Simulation summary

RbSc4Zr2B10O2 (space group P-6m2) by DFT (r2SCAN) -> shear modulus G 144 GPa, Young's modulus E 340 GPa
AlIr2O6 (space group P21/c) by DFT (r2SCAN) -> shear modulus G 120 GPa, Young's modulus E 312 GPa